When CaBi2Pb (P4/mmm, tetragonal) (on the lattice of LaBi2Pb) is calculated with PET-OMat-S (machine-learned potential), the bulk modulus B is 37 GPa.

We ran MACE-MPA-0 (machine-learned potential) on NaCl-type protactinium mononitride and found that its bulk modulus B is 216 GPa.

We ran PBE on In3GaPSb3 (Pmm2, orthorhombic) and found that its bulk modulus B is 42 GPa.

When NbSSe (R3m) is calculated with GFN1-xTB (tight binding), the bulk modulus B is 69 GPa.

When ScYN2 (P4/mmm, tetragonal) (on the lattice of ScInN2) is calculated with SevenNet-l3i5 (machine-learned potential), the bulk modulus B is 245 GPa.

When MgCd2Zn2S5 (R3m, rhombohedral) is calculated with MACE-MPA-0 (machine-learned potential), the bulk modulus B is 57 GPa.

We ran LDA on ordered Sc0.5Ga0.5N (P3m1, trigonal) and found that its bulk modulus B is 168 GPa.

When indium monobromide (InBr) (Cmcm, orthorhombic) is calculated with LDA, the bulk modulus B is 27 GPa.

We ran r2SCAN on stannite Cu2ZnGeS4 (I-42m) and found that its bulk modulus B is 83 GPa.

We ran PET-OMAD-S+D3(BJ) (machine-learned potential) on ordered Cd0.5Zn0.5Te (P3m1, trigonal) and found that its bulk modulus B is 49 GPa.

When BaCd2P2 (P-3m1, trigonal) is calculated with PET-OMat-S (machine-learned potential), the bulk modulus B is 50 GPa.

As measured, Si (R-3) has a bulk modulus of 108 GPa (Si-XII (r8), pressure derivative fixed at 5, compression). We ran vdW-DF-C09 on R8 elemental silicon (R-3, rhombohedral) and found that its bulk modulus B is 82 GPa.

When ordered In0.5Ga0.5Te (P4/mmm, tetragonal) is calculated with MACE-MPA-0 (machine-learned potential), the bulk modulus B is 44 GPa.

In experiments on SiO2 (P3221), the bulk modulus is 38 GPa (trigonal, polycrystal, 293 K). We ran Tersoff (force field) on alpha-quartz silicon(IV) oxide and found that its bulk modulus B is 72 GPa.

When ordered Mg0.5Zn0.5O (Cm, monoclinic) is calculated with PET-MAD-S 1.6 (machine-learned potential), the bulk modulus B is 132 GPa.

We ran PBEsol on ZrPtGe (F-43m) and found that its bulk modulus B is 160 GPa.

When PdIrGe (P4/nmm) is calculated with SevenNet-l3i5 (machine-learned potential), the bulk modulus B is 142 GPa.

We ran PET-OMAD-S+D3(BJ) (machine-learned potential) on In3GaSe4 (P3m1) and found that its bulk modulus B is 36 GPa.

We ran PBE on PbZrO2Se (P4/mmm, tetragonal) and found that its bulk modulus B is 100 GPa.

Experiment gives Ag (fcc, Fm-3m) a bulk modulus of 103 GPa (polycrystal). When hcp Ag (P63/mmc) is calculated with GFN1-xTB (tight binding), the bulk modulus B is 113 GPa.

When Al2NP (R3m, rhombohedral) is calculated with PET-MAD-S 1.6 (machine-learned potential), the bulk modulus B is 122 GPa.

In experiments on Mo (Im-3m), the bulk modulus is 261 GPa (bcc). When bcc molybdenum is calculated with EAM (force field), the bulk modulus B is 261 GPa.

When TiMoN2 (P-6m2, hexagonal) is calculated with PET-OMat-S (machine-learned potential), the bulk modulus B is 298 GPa.

We ran MACE-MPA-0 (machine-learned potential) on SnSiO4 (C2221) and found that its bulk modulus B is 19 GPa.